Calculated properties

[transition-state theory on r2SCAN+rVV10] Si0.5Ge0.5(100)-(2×1), with one Cl on each dimer atom, etch step (*Ge)(*GeCl)(*Si)SiCl + HCl(g) → (*GeCl)(*Si)SiCl2 + *GeH (HCl breaking the Si-Ge back bond), 1.22 nm² cell (remark: this method missed its lab check on barriers; one random arrangement of the alloy): log10 of the reaction rate per free site (s⁻¹) from the gas at 1 Torr and 25 °C = -21.2, log10 of the reaction rate per free site (s⁻¹) from the gas at 1 Torr and 250 °C = -10.9, log10 of the reaction rate per free site (s⁻¹) from the gas at 1 Torr and 600 °C = -5.3, base-10 logarithm of the forward rate constant in s⁻¹ at 25 °C, with the adsorbed state as the initial state = -14.9, base-10 logarithm of the forward rate constant in s⁻¹ at 250 °C, with the adsorbed state as the initial state = -3.7
[transition-state theory on HSE06-D3(BJ)//r2SCAN+rVV10] amorphous SiO2 surface with 4.1 OH nm⁻², etch step (*O)SiF3 + HCl(g) → *OH + SiClF3(g) (HCl breaking the last Si-O back bond; once the site has reacted with 1 HF), initial bond lengths at one Si site: Si–F 1.56, 1.57, 1.57 Å, Si–O 1.59 Å, cell area 1.45 nm² (remark: r2SCAN+rVV10 missed its lab check on barriers; one patch of a glass that a learned potential made; one site of one small amorphous model; the surface is metastable, as it has a lower form): log10 of the reaction rate per free site (s⁻¹) from the gas at 1 Torr and 25 °C = -15.8, log10 of the reaction rate per free site (s⁻¹) from the gas at 1 Torr and 250 °C = -8.2, log10 of the reaction rate per free site (s⁻¹) from the gas at 1 Torr and 600 °C = -4.0, base-10 logarithm of the forward rate constant in s⁻¹ at 25 °C, with the adsorbed state as the initial state = -10.9, base-10 logarithm of the forward rate constant in s⁻¹ at 250 °C, with the adsorbed state as the initial state = -1.1, base-10 logarithm of the forward rate constant in s⁻¹ at 600 °C, with the adsorbed state as the initial state = 4.0